DFT results

Calculations on Mn2Fe4Al5Sn (space group No. 44) with MACE-MPA-0 (machine-learned potential) yield a bulk modulus of 101 GPa.

Calculations on InAl3PSb3 (space group No. 160) (-3% [11-20] uniaxial strain) with PET-OMAD-S+D3(BJ) (machine-learned potential) yield a lowest optical phonon at the zone centre (negative if imaginary) of 35.55 cm⁻¹.

Calculations on TaMo8 (space group I4/mmm) (at 1.5 GPa) with MACE-MPA-0 (machine-learned potential) yield a volume of 15.9 Å³ per atom.

Calculations on Mg2Hg2SSeTe2 (space group No. 35) with DFT (PBEsol) yield a hole mass (harmonic mean over directions) of 0.163 m_e, a shear modulus (Hill average) of 13.37 GPa, a Young's modulus (Hill average) of 36.40 GPa, a Poisson's ratio (Hill average) of 0.362 and a longitudinal speed of sound in a polycrystal of 3.277 km/s.

With HISS, we obtain for Rb2CrH5 (space group P4/mmm) (remark: not the ground state; doubtful) a mean electron effective mass of 0.81 electron masses.

Calculations on BaCdSn2Se4 (space group No. 12) with DFT (PBEsol) yield a volume of 27.7 Å³ per atom.

Calculations on AlInSi2S6 (space group No. 8) with r²SCAN+D3(BJ) (remark: doubtful: the cell and its end members may not have kept one structure) yield an energy of mixing from InSiS3 and AlSiS3 in the C2/m structure of -8.772 meV/atom.

Calculations on TaW5Ti2 (space group No. 139) with HSE06 hybrid DFT yield a lowest optical phonon at the zone centre (negative if imaginary) of 121.1 cm⁻¹.

Calculations on 8H-carborundum (uniaxially strained by +3% along [1-100], zero transverse strain) with r²SCAN+D3(BJ)-ATM yield a static dielectric constant of 10.0. In experiments on unstrained SiC (phase not stated), the static permittivity is 9.72 (300 K).

Calculations on Ba2ZrPbO6 (space group Fm-3m) with HSE06 hybrid DFT yield a theoretical band gap of 3.85 eV.

With r2SCAN meta-GGA, we obtain for MgSnAsP (space group No. 24) (at the lattice parameters of MgGeAsP) a static dielectric constant of 10.5.

With DFT (PBEsol), we obtain for Cs2AuPbF6 (space group Fm-3m) a volume of 19.8 Å³ per atom.

Calculations on Cs3BO3 (space group P63/m) with DFT (PBEsol) yield a volume of 28.8 Å³ per atom.

Calculations on Ca3Be2Cu2As4 (space group No. 164) with r2SCAN meta-GGA yield a theoretical band gap of 0.00 eV.

Calculations on AgCr4NiS8 (space group No. 216) (at the lattice parameters of AgCr4NiSe8) with HSE06 hybrid DFT (remark: doubtful) yield a net magnetic moment of 0.64 μB per atom.

Calculations on Al2SnSe (space group No. 122) with GW (G0W0 from HSE06) yield a theoretical band gap of 1.82 eV.

Calculations on Cd6Be2Se5Te3 (space group No. 156) with DFT (PBEsol) yield an elastic constant C44 of 13.49 GPa, a Poisson's ratio (Hill average) of 0.364, a longitudinal speed of sound in a polycrystal of 3.534 km/s, a transverse speed of sound in a polycrystal of 1.636 km/s and an elastic Debye temperature of 182.1 K.

Calculations on Ag2Zr2Zn (space group No. 139) with PET-MAD-S 1.6 (machine-learned potential) (remark: without LO-TO splitting) yield a highest zone-center phonon frequency of 190 cm⁻¹.

Calculations on Pb3Hg5S6Se2 (space group No. 156) with HSE06 hybrid DFT yield a theoretical band gap of 0.50 eV.

With vdW-DF-cx, we obtain for HfTi2S6 (space group No. 162) a lowest optical phonon at the zone centre (negative if imaginary) of 71.75 cm⁻¹.

Calculations on HfRuCuSi2 (space group No. 119) ((001) plane strained biaxially by +2.25%) with HISS yield a lowest optical phonon at the zone centre (negative if imaginary) of 112.6 cm⁻¹.

Calculations on Rb2GaAlO4 (space group No. 82) with DFT (PBEsol) yield a bulk modulus of 71 GPa.

Calculations on CaZrGeO5 (space group No. 15) ((001) plane strained biaxially by -0.8%) with rigid-ion Morse (force field) yield an energy relative to the unstrained cell of 1.239 meV/atom and a mean in-plane stress, positive in tension of -1.828 GPa.

With GAM, we obtain for Pb3SnSeTe3 (space group No. 123) (remark: doubtful: the gap is so narrow that the bands may be inverted) a mean electron effective mass of 0.16 electron masses.